formula & system & theory & remark & desorption energy of the volatile etch product [eV] \\
\hline
F-covered monoclinic HfO$_{2}$($\bar{1}$11), 18.3 F atoms/nm² & reaction Hf(acac)2* + 2 F* → Hf vacancy + HfF2(acac)2(g) at a top Hf atom (originally bonded to 6 F; already out on the surface, 6.3 Å from its lattice site), on a reconstructed surface, cell area 1.31 nm² & ωB97M-V//r2SCAN+rVV10 & not checked against measurements; the surface has many rebuilt forms, and lower ones may exist; the surface is metastable, as it has a lower form & 3.81 \\
GaF3(01-12) at its fivefold site & reaction Ga(NH2)2* + F* → Ga vacancy + GaF(NH2)2(g) at a top Ga atom (originally bonded to 5 F), 2.01 nm² cell & ωB97M-V//r2SCAN+rVV10 & not checked against measurements; a state may be metastable & 5.49 \\
ScF$_{3}$(100) surface at a six-coordinate site & reaction Sc(Me2amd)2* + F* → Sc vacancy + ScF(Me2amd)2(g) (Me2amd = N,N'-dimethylacetamidinate) at a top Sc atom (originally bonded to 6 F), cell area 1.62 nm² & HSE06-D3(BJ)//r2SCAN+rVV10 & not checked against measurements; a state may be metastable; includes a rearrangement of the surface; the vacancy's form may be peculiar to r2SCAN+rVV10 & 4.65 \\
LaCl$_{3}$ (10$\bar{1}$0) & reaction LaI2* + Cl* → La vacancy + LaClI2(g) at a top La atom (originally bonded to 8 Cl), cell area 1.96 nm² & RPBE//r2SCAN+rVV10 & not checked against measurements & 2.22 \\
β-ZrF$_{4}$(100) slab with one ZrF$_{4}$ unit added & reaction ZrBr* + 3 F* → ZrF3Br(g) at the added Zr atom (originally bonded to 6 F), cell area 1.54 nm² & rev-vdW-DF2//r2SCAN+rVV10 & not checked against measurements & 1.26 \\
MnCl$_{2}$ (10$\bar{1}$4) & reaction Mn(PF3)2* + 2 Cl* → Mn vacancy + MnCl2(PF3)2(g) at a top Mn atom (originally bonded to 5 Cl), cell area 1.58 nm² & RPBE//r2SCAN+rVV10 & not checked against measurements; a state may be metastable & 0.04 \\
CaF2(111) & reaction Ca(NMe2)2* → Ca vacancy + Ca(NMe2)2(g) at a top Ca atom (originally bonded to 7 F), 1.52 nm² cell & HSE06-D3(BJ)//r2SCAN+rVV10 & not checked against measurements; a state may be metastable & 5.56 \\
α-AlF$_{3}$(11$\bar{2}$0) & reaction AlBr* + 2 F* → Al vacancy + AlF2Br(g) at a top Al atom (originally bonded to 5 F), cell area 1.39 nm² & HSE06-D3(BJ)//r2SCAN+rVV10 & not checked against measurements & 3.90 \\
ZnF2(110) & reaction Zn(OH)* + F* → Zn vacancy + ZnF(OH)(g) at a top Zn atom (originally bonded to 5 F), 1.65 nm² cell & RPBE//r2SCAN+rVV10 & not checked against measurements & 2.02 \\